Computed values

Within r2SCAN, cubic HfRuIrAl (F-43m) (ε = +2% along [111], all other strain components zero) is found to have a mean nearest-neighbor separation of 2.707 angstrom, a minimum distance from Al to its nearest neighbors of 2.706 angstrom and a largest Al–ligand distance in the first coordination shell of 2.765 angstrom. trigonal PtPd2 (P-3m1) ((0001)-plane biaxial strain: +1%) was studied in PBEsol+DMFT, where its calculated VBM–CBM gap equals 0.00 eV.